{"compound": "MoO12Sc6", "space_group": "R-3", "method": "r2SCAN, from the elastic constants", "polycrystalline longitudinal sound velocity [km s⁻¹]": 8.14, "transverse elastic wave velocity v_t of the polycrystalline material [km s⁻¹]": 4.30, "θ_D from the elastic constants C_ij [K]": 632}
{"compound": "wurtz-kesterite Ag2S4SiZn", "method": "r2SCAN, from the elastic constants", "polycrystalline longitudinal sound velocity [km s⁻¹]": 4.65, "transverse elastic wave velocity v_t of the polycrystalline material [km s⁻¹]": 2.17, "θ_D from the elastic constants C_ij [K]": 263}
{"compound": "B3 magnesium sulfide", "method": "r2SCAN, from the elastic constants", "polycrystalline longitudinal sound velocity [km s⁻¹]": 6.57, "transverse elastic wave velocity v_t of the polycrystalline material [km s⁻¹]": 3.20, "θ_D from the elastic constants C_ij [K]": 373}
{"compound": "BaMgTe2", "space_group": "Pnma", "method": "r2SCAN+rVV10, from the elastic constants", "polycrystalline longitudinal sound velocity [km s⁻¹]": 3.44, "transverse elastic wave velocity v_t of the polycrystalline material [km s⁻¹]": 1.94, "θ_D from the elastic constants C_ij [K]": 196}